According to r2SCAN+D4, HgNbVO$_{6}$ (mercury niobium vanadium oxide) (space group Cm) has a net moment of 0.00 μB per atom.